First-principles data

freestanding Hf0.5Zr0.5O2 membrane with (111) faces and 5 cation layers, derived from the polar oIII polymorph (Pca2_1), polarized along c, alternating planes of hafnium and zirconium, 1 oxygen per 45 Å² of each face exchanged for 2 chlorine apiece by r2SCAN+rVV10 (remark: not checked against measurements; it may have no barrier to the lower form; only metastable; the k-mesh can miss a band edge) → electron affinity (from the bulk band edge, polarization's positive face) 2.25 eV, electron affinity (from the bulk band edge, polarization's negative face) 4.45 eV
non-crystalline In-Ga oxide of metal composition In:Ga = 3:1, O atom (of a hydroxyl; neighbours In at 2.18 Å (which has 5 O), In at 2.25 Å (5 O), In at 2.29 Å (6 O); H at 1.007 Å; 1.01 Å from the defect) at interstitial H (charge +1; as a hydroxyl; nearest metals In at 2.5 Å, In at 2.7 Å, In at 2.7 Å, Ga at 2.8 Å and Ga at 2.9 Å) by HSE06 on r2SCAN geometries (remark: such values missed their lab check; a learned potential made the glass; includes a lasting rearrangement of the glass) → quadrupole coupling C_Q of ¹⁷O -4.26 MHz, field-gradient asymmetry η 0.62
amorphous SiOCN with 11% H (modelled as Si40O40N18C10H14), reaction Si-C + NH3 → Si-NH2 + H-C of one molecule with one Si-C bond, at one 1.86 Å bond picked as typical, with the attacked Si bonded to 2 O, 1 N and 1 C, and the leaving C to 2 H and 2 Si at angles of 109°, 110° and 112° to the bond, at the transition state by r2SCAN+rVV10 (remark: the glass is a bond-switching model) → Bader charge of the attacked Si 3.12 e, Bader charge of the leaving C -1.18 e, Bader charge of the molecule's N -1.52 e, Bader charge of the transferred H 0.43 e
otherwise clean mixed-dimer GaP(001)-(2×4) surface, reaction H2(g) + CH3* → H* + CH4(g) (exchange with a surface group; the molecule's H atom bonds to the surface group's C atom, and the rest of the molecule stays on the surface) at a surface Ga atom, H* on an P next to the site, 2.36 nm² cell by transition-state theory on HSE06-D3(BJ)//r2SCAN+rVV10 (remark: not checked against measurements) → log10 of the rate of crossing the barrier in s⁻¹ (from the gas at 1 Torr, per free site, 400 °C) -8.8, log10 of the rate of crossing the barrier in s⁻¹ (from the gas at 1 Torr, per free site, 550 °C) -6.4, log10 of the rate of crossing the barrier in s⁻¹ (from the gas at 1 Torr, per free site, 700 °C) -4.8
amorphous Al2O3 on an amorphous In3GaZn2O8 substrate, Al atom (bonded to 5 O at 1.83 to 1.89 Å; 2.6 Å from the defect's centre; 4.9 Å into the amorphous Al2O3 from the interface) at interstitial H (charge +1; 4.1 Å into the amorphous Al2O3 from the interface) in a stack by r2SCAN ΔSCF on HSE06 geometries (remark: atoms' shifts narrowly missed their lab check; one small model of the interface; includes a wider rearrangement of the stack; the frozen core made Al's shifts 12% off in test molecules) → core-level Al 2p binding-energy shift (relative to the mean line inside the amorphous Al2O3 without the defect) 0.61 eV
pristine W(110), HfCl4 adsorbed on a full inhibitor layer of N,N-dimethylaniline (bound by PhNMe2 → C8H10N* + ½ H2; 2.0 per nm²), less one molecule per cell,, in-plane cell area 1.48 nm², pressure of the gas 10 Pa by transition-state theory on rev-vdW-DF2//r2SCAN+rVV10 (remark: not checked against measurements; with estimated vibrations) → log10 of the equilibrium fractional coverage by the intact molecule, ignoring reactions (250 °C) 0.0
gaseous TiHCl2, name: dichlorohydridotitanium by binary-encounter-Bethe (BEB) theory on Hartree-Fock orbitals with an ωB97M-V threshold (remark: not checked against measurements; Hartree-Fock's electronic state may differ from DFT's) → total electron-impact ionization cross section at 10 eV 0.0563 Å², total electron-impact ionization cross section at 12 eV 0.221 Å², total electron-impact ionization cross section at 15 eV 1.29 Å², total electron-impact ionization cross section at 20 eV 3.85 Å², total electron-impact ionization cross section at 30 eV 6.98 Å², total electron-impact ionization cross section at 50 eV 9.35 Å²
process HCO(g) + e⁻ → CH(g) + O⁺(g) + 2e⁻ by PBE0-D3(BJ)//ωB97X-D3(BJ) (remark: not checked against measurements) → thermochemical threshold energy at 0 K 22.21 eV
pristine Ru(0001), loss peak (mostly the symmetric C-H stretch of CH3 bonded to O) in the infrared difference spectrum (after less before, reacting groups only, field normal to the surface, 20 cm-1 line width) of the step OMe* + H* → MeOH (earlier: MeOH dissociates at a bond to H), in-plane cell area of 1.0 nm² by r2SCAN+rVV10 (remark: such values missed their lab check in r2SCAN+rVV10; the product may have lower forms) → harmonic wavenumber 2998 cm-1
AlClF2 adsorbed on Al-terminated γ-TiAl(110) by detailed balance with unit sticking on r2SCAN+rVV10//rev-vdW-DF2 (remark: the same calculation in rev-vdW-DF2 missed its lab check on binding energies; the slab's lower magnetic state isn't used) → log10 of the desorption rate constant in s⁻¹ (200 °C) -8.5, log10 of the desorption rate constant in s⁻¹ (300 °C) -4.1, log10 of the desorption rate constant in s⁻¹ (400 °C) -1.0
the gas-phase reaction MoO(OiPr)4 → MoO(OH)(OiPr)3 + propene by transition-state theory on ωB97M(2)//PBE0-D3(BJ) (remark: not checked against measurements) → log10 of the high-pressure rate constant in s⁻¹ (200 °C) -9.8, log10 of the high-pressure rate constant in s⁻¹ (300 °C) -5.6, log10 of the high-pressure rate constant in s⁻¹ (400 °C) -2.6
amorphous SiO2 with 4.1 OH/nm², reaction O-H* + Ru(cymene)(chd) → O-Ru(cymene)(chd·H)* (Ru(cymene)(chd) = (1,3-cyclohexadiene)(p-cymene)ruthenium) at a full inhibitor layer of bis(dimethylamino)dimethylsilane (bound by SiMe2(NMe2)2 + H* → SiC4H12N* + C2H7N; 2.1 per nm²), A = 1.45 nm² per cell by HSE06-D3(BJ)//r2SCAN+rVV10 (remark: not checked against measurements; one patch of a glass that a learned potential made; the slab has a lower form) → reaction energy (from the separated reactants to the adsorbed products) 0.80 eV
gas-phase reaction Zr(CH3)2Cp2 → ZrCp2 + C2H6 by RPBE//PBE0-D3(BJ) (remark: not checked against measurements) → reaction enthalpy at 298 K 111.2 kJ/mol
non-crystalline In-Ga oxide of metal composition In:Ga = 1:5, Ga atom (bonded to 5 O at 1.88 to 1.93 Å), pristine structure from quench run 1 by r²SCAN (remark: such values missed their lab check; a learned potential made the glass) → quadrupole coupling C_Q of ⁷¹Ga -12.3 MHz, field-gradient asymmetry η 0.74
wz-ZnO with a cation-site Mg concentration of 66.7%, film orientation (0001), biaxial strain -2%, one Mg32Zn16O48 SQS, switching path: uniform, via layered hexagonal by LDA → spontaneous polarization (half the charge switched along c) 89.6 μC/cm²
orthorhombic hafnium nickel germanide (HfNiGe) (Pnma, no. 62), at the r2SCAN equilibrium geometry, lattice constants ordered b < a < c by LAK → ballistic conductance per area (across the (111) plane) 0.0667 ×10¹⁵ S/m²
aqueous conversion of [Sc(NH2OH)(H2O)6]³⁺ (capped octahedral, singlet, ligand bound by 1 O on N, protonated at amine N) to [Sc(NH2OH)(H2O)5]³⁺ (octahedral, singlet, ligand bound by 1 O on N, protonated at amine N), balanced by liquid water; ligand, in any protonation state: hydroxylamine by PBE0-D3(BJ)/SMD//B3LYP-D4 with no outer waters (remark: not checked against measurements) → standard Gibbs energy change at 25 °C -5.1 kJ/mol
gaseous BMeF2, name: difluoro(methyl)borane by PBE0-D3(BJ)//ωB97X-D3(BJ) (remark: a structure keeps a stray imaginary mode) → adiabatic ionization energy 11.62 eV
cubic diamond (carbon), Zr substitutional by HSE (remark: less sure for a partly filled d or f shell; the host's gap may be too narrow; not converged with the cell's size) → transition level above valence band (+1/0) 0.47 eV, transition level below conduction band (+1/0) 4.83 eV, transition level above valence band (0/-1) 4.79 eV, transition level below conduction band (0/-1) 0.51 eV
monoclinic gallium oxide, substitutional N on the O site, 3-fold O site (bonded to 2 tetrahedral Ga), q = +1, off-site N, without phonon–carrier scattering, defect density 1e20 cm⁻³ by r2SCAN + T-matrix and Boltzmann transport (remark: this method missed its lab check on dopants that give free carriers; the defect's scattering is probably a little low) → mean phonon-defect scattering rate (1.5 THz) 0.81 ns⁻¹, mean phonon-defect scattering rate (2 THz) 3.9 ns⁻¹, mean phonon-defect scattering rate (3 THz) 15 ns⁻¹, mean phonon-defect scattering rate (4 THz) 63 ns⁻¹, mean phonon-defect scattering rate (6 THz) 79 ns⁻¹
am-InGaZnO4, In atom (bonded to 5 O at 2.07 to 2.25 Å), pristine structure from quench run 8 by r2SCAN with semicore states (remark: such values missed their lab check, which had only other elements; a learned potential made the glass) → quadrupole coupling C_Q of ¹¹⁵In -230 MHz
organosilicate glass (SiCOH) with CH3/Si = 1 (Si22C22O33H66 model), reaction Si-O + HCl → Si-Cl + H-O of one molecule with one Si-O bond, at one 1.65 Å bond picked for a low product, with the attacked Si bonded to 3 O and 1 C, and the leaving O to 2 Si at an angle of 128° to the bond, in the product by r2SCAN+rVV10 (remark: the glass is a bond-switching model) → Bader charge of the attacked Si 3.07 e, Bader charge of the leaving O -1.46 e, Bader charge of the molecule's Cl -0.77 e, Bader charge of the transferred H 0.64 e
wurtzite ZnO (P63mc), interstitial F, in the lowest form on its migration path by GGA-PBEsol (remark: a rival form or path lies close; not checked against measurements) → relaxation volume (charge -1, Fermi level at the valence band top) 5.7 Å³, relaxation volume (charge -1, Fermi level at the conduction band bottom) 4.1 Å³
aluminum nitride (AlN), interstitial Hf diffusion, path: the lowest for long-range travel within one plane, charge +2 by GGA-PBEsol (remark: not checked against measurements) → migration barrier 2.24 eV